Computed values

1. alpha-quartz silica, point defect C_O, charge -2, atom: O with 1 Si at 1.54 Å, 1.9 Å from the defect: HSE06 ΔSCF on r2SCAN geometries (remark: such values missed their lab check) O 1s core-level shift relative to the perfect crystal -5.75 eV
2. amorphous Al2O3 with 7.2 OH per nm², trimethylgallium adsorbed on a full inhibitor layer of aniline (bound by aniline + OH* → C6H6N* + H2O; 4.5 per nm²), 1.11 nm² cell, gas at 10 Pa: transition-state theory on rev-vdW-DF2//r2SCAN+rVV10 (remark: not checked against measurements; one patch of a glass that a learned potential made; the slab has a lower form; with estimated vibrations) log₁₀ of the equilibrium fractional surface coverage of the undissociated molecule at 250 °C, reactions excluded -9.5
3. short-circuited Rh(110)/Hf0.5Zr0.5O2(001)/Rh(110) capacitor with a polar Pca2_1 film, cation-ordered monodomain film of 8 cation layers, fcc Rh electrodes strained to the film lattice, sharp interfaces, P relative to cubic fluorite, layer index increasing along P: r2SCAN+rVV10 (remark: not checked against measurements) average Bader charge of the cations in cation plane 7 2.67 e, average Bader charge of the cations in cation plane 8 2.44 e
4. adsorbed Al(CH3)3Cl + adsorbed Cu → adsorbed Al(CH3)2Cl + adsorbed Cu(CH3) on Al-terminated θ-CuAl2(001): harmonic transition-state theory on RPBE//rev-vdW-DF2 (remark: the saddle is only one stage's, and another may be higher; DFT didn't follow the whole path) 300 °C reverse rate constant per site at unit coverages, log10(k/s⁻¹) 6.0
5. WN (tungsten mononitride) [Pm-3m, cubic], point defect Ag_W, rich limits from the elemental reference phases or the onset of spontaneous vacancy formation, neglecting secondary compound phases: RPBE on r2SCAN geometries (remark: not checked against measurements) E_sol(Ag), W-rich, μ_Ag = E_bulk(Ag) 4.47 eV, E_sol(Ag), N-rich, μ_Ag = E_bulk(Ag) 4.00 eV
6. transition state of the gas-phase ligand metathesis of Si(CH3)4 with Si2H6 yielding SiH(CH3)3 and CH3SiH2SiH3, on the S = 0 spin surface: ωB97X-D3(BJ) d(Si–C) of the forming bond 2.12 Å, BO_Mayer(Si–C) of the forming bond 0.62
7. ZrSi2 (zirconium disilicide) [Cmcm, orthorhombic], point defect H_i, 1 bar H2 atmosphere, in the absence of compound formation: r2SCAN+rVV10 on rescaled r2SCAN geometries (remark: not checked against measurements) log₁₀ solubility of H (H/host atomic ratio) at 100 °C -16.4, log₁₀ solubility of H (H/host atomic ratio) at 400 °C -10.5, log₁₀ solubility of H (H/host atomic ratio) at 800 °C -7.8
8. the gas-phase dissociation InCl(OEt)⁻ → In(OEt) + Cl⁻: ωB97M-V//ωB97X-D3(BJ) (remark: not checked against measurements) 0 K dissociation energy 1.45 eV
9. InGaZnO4 with an amorphous structure, O atom (bonded to 2 In and 1 Zn; 2.64 Å from the defect) at an O vacancy holding two H (charge 0; as two H on metals; the missing O was bonded to 1 Ga and 3 Zn; nearest metals Zn at 1.7 Å, Zn at 1.9 Å, Zn at 2.5 Å, Ga at 3.1 Å and In at 3.4 Å): DFT-r2SCAN (remark: such values missed their lab check; a learned potential made the glass) ¹⁷O NMR quadrupolar coupling parameter C_Q 5.02 MHz, asymmetry parameter η of the electric field gradient tensor 0.60
10. slab model of the orthorhombic Pca21 ZrO2 (011) surface (free-standing, 12 cation layers), c as the polar axis, uptake of 3 H2O per surface plus transfer of 1 H⁺ from the positive to the negative surface, cell area 38 Å²: one-shot HSE06 on r2SCAN+rVV10 orbitals and geometries (remark: this method missed its lab check; sensitive to the arrangement of H; the k-mesh can miss a band edge) IP (bulk VBM, P⁺ surface) 7.31 eV, ionisation energy from the bulk band edge (polarisation's negative face) 6.80 eV
11. reaction Sc(CH3CH(CH2)CH3)I2* → Sc(CH3C(CH2)CH3)I2* + H* on Al/Sc-terminated Al3Sc(111): RPBE//rev-vdW-DF2 (remark: the barrier may be too low, as DFT didn't follow the whole path) activation energy (E_a) relative to the adsorbed reactant state 0.75 eV
12. Cl-covered Ge(001)-2×1, reaction H2(g) + Cl* → H* + HCl(g) (exchange with a surface group; the two bonds swap partners) at a surface Sn atom next to Ge, 2.56 nm² cell: r2SCAN+rVV10 (remark: not checked against measurements) transition-state energy relative to the adsorbed state 1.62 eV, saddle-point energy relative to the separated reactants 1.59 eV, E_b,rev referenced to the adsorbed products 1.07 eV, energetic span δE, max(E_j − E_i) with state j after state i, desorption included 1.62 eV
13. polar orthorhombic (Pca21) ZrO2 with Gd on 6.25% of the cation sites and compensating vacancies on 1.56% of the O sites, (001) film at +2% biaxial strain, one quasi-random Zr30Gd2O63 cell, uniform polarization reversal with oxygen crossing the cation planes, through Pbcm: r2SCAN+rVV10 (remark: not checked against measurements) barrier height for polarization switching 150.5 meV per formula unit, ΔE between final and initial polarization states, E_final − E_initial, with dopants kept on their original sites 14.1 meV per formula unit, P_s = ΔP/2 along the c axis 69.8 μC cm⁻²
14. elementary step Al(CH3CH(CH2)CH3)F2* → F* + Al(CH3CH(CH2)CH3)F* on the Al termination of Al3Ti(110): optB88-vdW//rev-vdW-DF2 (remark: this method puts whole depositions too far uphill) Δ_rE for separately adsorbed species 0.49 eV
15. the reaction CH3CNHCH2* → CH3CNHCH* + H* on Ru(0001): RPBE//rev-vdW-DF2 activation energy (E_a) relative to the adsorbed reactant state 0.24 eV
16. c-HfO2 (111) slab in vacuum (Fm-3m, 5 cation layers), H2O adsorbed on both faces, 4 per 44 Å² on each: LDA on r2SCAN+rVV10 geometries (remark: not checked against measurements; the film left that phase as it relaxed, and what it became depends on the search) surface excess energy per unit area relative to the parent crystal and gaseous H2O at 0 K, averaged over both sides -0.785 J m⁻², total energy referenced to the bulk monoclinic (P21/c) crystal and isolated H2O molecules at T = 0 K -49.5 meV per cation
17. gas-phase dissociation Ta(vinyl)F4⁻ → TaF4 + C2H3⁻: ωB97M-V//ωB97X-D3(BJ) (remark: not checked against measurements) 0 K dissociation energy 3.91 eV
18. GaN [P63mc], H on N's site at the threading mixed (a+c) dislocation, Burgers vector 1/3⟨11-23⟩, line along [0001], glide plane (1-100), lowest core structure found, one defect per 10.4 Å of line: dielectric-dependent r2SCAN hybrid on r2SCAN geometries (remark: the same calculation in r2SCAN missed its lab check in Si; may not be converged with the cell's size) defect–dislocation interaction energy at defect charge q = +2, with attraction counted as positive 3.11 eV
19. body-centered cubic molybdenum, C hopping between interstitial positions, path: the lowest for long-range travel: DFT-PBEsol migration energy barrier 1.34 eV
20. dissociation of cyclo[CH(SiI3)CHCHCHCH]* into cyclo[CH(SiI2)CHCHCHCH]* and I* on the Ni-terminated (100) slab of δ-Ni2Si (b < a < c): harmonic transition-state theory on optB88-vdW//rev-vdW-DF2 (remark: the same calculation in rev-vdW-DF2 missed its lab check on barriers) base-10 logarithm of the forward reaction rate constant in s⁻¹ at 200 °C 12.0, base-10 logarithm of the forward reaction rate constant in s⁻¹ at 300 °C 12.1, base-10 logarithm of the forward reaction rate constant in s⁻¹ at 400 °C 12.2, 300 °C reverse rate constant per site at unit coverages, log10(k/s⁻¹) -6.6, log10 of the fraction of gas-phase collisions with the surface that lead to reaction at 300 °C 0.0
21. bare Cu(111), reaction Hf(NMe2)4 → C8H23HfN4* + H* (by C-H scission; Hf(NMe2)4 = tetrakis(dimethylamido)hafnium) at a full inhibitor layer of acetic acid (bound by AcOH → C2H3O2* + ½ H2; 6.7 per nm²), less one molecule per cell,, 1.48 nm² cell, gas at 10 Pa: transition-state theory on rev-vdW-DF2//r2SCAN+rVV10 (remark: not checked against measurements; a product has no bond to the surface, and might desorb; with estimated vibrations) common logarithm of the rate coefficient for the reverse process (per second) at 250 °C 11.1
22. Ga2O3 with an amorphous structure, Ga atom (neighbours O at 1.90, 1.92, 1.95 and 1.98 Å; H at 1.57 Å; nearest metal Ga at 2.83 Å; 1.57 Å from the defect) at interstitial H (charge -1; as H on metal; nearest metals Ga at 1.6 Å, Ga at 2.3 Å, Ga at 2.6 Å, Ga at 2.7 Å and Ga at 3.1 Å): r2SCAN ΔSCF (remark: not checked against measurements; a learned potential made the glass; usually not the lowest form at this charge; includes a lasting rearrangement of the glass; without the cell's charged background, about 0.2 eV higher per unit of positive charge) ΔBE(Ga 2p) relative to the Ga mean in the defect-free film -0.45 eV
23. aqueous Si-N bond scission in Si(NH2)3-NHSi(NH2)3 (a cluster representing silicon nitride) by HF in the presence of H3O⁺, reactants plus 3 explicit H2O, preformed etchant complex conc. 1 M, associative mechanism: PBE0-D3(BJ)/SMD//B3LYP-D4 (remark: this method missed its lab check; probably overstates the barrier, as another protonated group would leave first; ωB97M-V's Si-N barriers are far below those from measured etch rates) Gibbs free energy of activation ΔG‡ at 25 °C for the greatest climb from the reactants or any previously reached minimum 55.9 kJ mol⁻¹, log₁₀(k_TST/s⁻¹) per bond (25 °C, [preassociated etchant] = 1 M) 3.0
24. amorphous In-Ga-Zn-O (In:Ga:Zn = 5:1:6), O atom (bonded to 3 In and 1 Ga; to 2 In and 1 Ga without the defect; 2.97 Å from the defect) at an O vacancy holding two H (charge +2; as one H on metal and a hydroxyl; the missing O was bonded to 1 In, 1 Ga and 1 Zn; nearest metals Zn at 1.7 Å, Ga at 2.0 Å, In at 2.8 Å, Zn at 3.3 Å and Zn at 3.3 Å): HSE06 on r2SCAN geometries (remark: such values missed their lab check; a learned potential made the glass) ¹⁷O NMR quadrupolar coupling parameter C_Q -4.30 MHz